{"formula": "Mn₂PI", "sg": "Cm", "xc": "DFT-r2SCAN", "net spin moment [μB per atom]": 0.00}